Calculated properties

With SCAN+rVV10, we obtain for HfZr3Mo4Si4 (Pm) (remark: doubtful: it includes the strain energy of another functional's geometry) a mixing enthalpy with respect to Pnma HfMoSi and Pnma ZrMoSi of 1.206 meV per atom.